Calculated properties

- TaCr$_{2}$Te$_{6}$ (C2/m, no. 12): r²SCAN+rVV10 log moment slope with log volume 0.46, hydrostatic bulk modulus 28.4 GPa
- Tb4Co2C3 (P2/m): r²SCAN (remark: 4f moments left out) log moment slope with log volume 1.18, hydrostatic bulk modulus 94.1 GPa